Calculated properties

fcc Ir(111) with one adsorbed Ir atom per cell, 102 Å² surface cell | r²SCAN | average Ir-Ir bond length between deposited atoms and substrate atoms: 2.44 Å